With DFT (PBEsol), we obtain for WSi₅C₆ [P3m1, no. 156] a volume of 11 Å³/atom. With r2SCAN meta-GGA, we obtain for TiCoGe [P6̄2m, no. 189] (under biaxial strain of +2.4% in the (0001) plane) (remark: doubtful: the cells may be in different spin or electronic states, so their differences needn't come from the stated change) a net magnetic moment of 0.4 μB/atom.